Simulation summary

[r2SCAN+rVV10] AgBiSn₂Se₄ (Cmmm, no. 65): formation energy = -0.37 eV per atom
[r2SCAN+U] CsNaFeO₃ (C2/c, no. 15): formation energy = -1.58 eV per atom
[r2SCAN] Ho2Cu3AgSi4 (P-4m2): formation energy = -0.55 eV per atom
[r2SCAN+rVV10] iron oxyfluoride (FeOF) (Pna2₁, no. 33): formation energy = -2.10 eV per atom
[PBE] CsFeO₂ (I4̄2d, no. 122): formation energy = -1.49 eV per atom
[r2SCAN+U] CoFe₃O₆ (R3, no. 146): formation energy = -1.54 eV per atom
[r2SCAN] fcc praseodymium (Fm3̄m, no. 225): formation energy = 0.01 eV per atom
[r2SCAN] lithium aluminum hydride (LiAlH₄) (Cc, no. 9): formation energy = -0.18 eV per atom; vs lab value: LiAlH4 (P21/c): formation enthalpy -28.5 kcal/mol, or -0.206 eV/atom (298 K)
[PBE] Na3PO4 (Pmn21): formation energy = -2.17 eV per atom; vs lab value: Na3PO4 (P-421c): formation enthalpy -2.4841 eV/atom (298 K)
[r2SCAN] cesium hexabromoniobate(V) (CsNbBr₆) (F4̄3m, no. 216): formation energy = -1.32 eV per atom
[PBE] Cs₃Cu₃As₂ (R3̄m, no. 166): formation energy = -0.28 eV per atom
[r2SCAN] CoGa2Te4 (I-4): formation energy = -0.31 eV per atom
[r2SCAN] YPtGa₂ (Cmcm, no. 63): formation energy = -1.02 eV per atom
[r2SCAN] Na₂ZnSn (P1, no. 1): formation energy = -0.11 eV per atom
[PBE] Gd₆Mg₂Zn (I4/mmm, no. 139): formation energy = -0.11 eV per atom
[PBE] NdAlO₂S (Pmmn, no. 59): formation energy = -2.60 eV per atom
[r2SCAN+rVV10] BaNiN (Cmcm, no. 63): formation energy = -0.58 eV per atom
[PBE] CsHgI₃ (P4₃32, no. 212): formation energy = -0.81 eV per atom
[r2SCAN] NaCuFe₂Se₄ (Cm, no. 8): formation energy = -0.56 eV per atom
[r2SCAN+rVV10] Na₄Ag₃Cl₇ (I4/mmm, no. 139): formation energy = -1.51 eV per atom
[r2SCAN] thorium germanate (ThGeO₄) (P6₂22, no. 180): formation energy = -2.90 eV per atom
[r2SCAN+D4] Mo₂TeBr₅ (C2/m, no. 12): formation energy = -0.64 eV per atom
[r2SCAN+rVV10] CsTl₂BiBr₆ (P2₁, no. 4): formation energy = -1.14 eV per atom
[r2SCAN] NaMn₂SnS₆ (C2/m, no. 12): formation energy = -0.82 eV per atom